Calculated properties

When InAlSbBi (R3m) is calculated with GGA-PBE (remark: without LO-TO splitting), the highest zone-center phonon frequency is 291 cm-1. We ran GGA-PBE on PbSnSTe (R3m) (remark: without LO-TO splitting) and found that its highest zone-center phonon frequency is 160 cm-1. When β-Sn3N4 (P63/m) is calculated with PET-OMat-S (machine-learned potential) (remark: without LO-TO splitting), the highest zone-center phonon frequency is 734 cm-1. We ran MACE-MPA-0 (machine-learned potential) on WSiC2 (P63mc) (remark: without LO-TO splitting) and found that its highest zone-center phonon frequency is 664 cm-1. When AuCuSn2 (P-3m1) is calculated with GGA-PBEsol (remark: without LO-TO splitting), the highest zone-center phonon frequency is 209 cm-1. We ran GGA-PBEsol on KInS2 (I-42d) (remark: without LO-TO splitting) and found that its highest zone-center phonon frequency is 339 cm-1. When Ga3Al2AsSb4 (Imm2) is calculated with GGA-PBEsol (remark: without LO-TO splitting), the highest zone-center phonon frequency is 338 cm-1. We ran MACE-MPA-0 (machine-learned potential) on Ni2Au (C2/m) (remark: without LO-TO splitting) and found that its highest zone-center phonon frequency is 234 cm-1.